DFT results

Au3Bi (space group No. 139)
functional: r²SCAN
cell volume per atom: 20.4 A^3/atom

NiPd5In4 (space group C2/m)
functional: PET-OMat-S (machine-learned potential)
B0: 96 GPa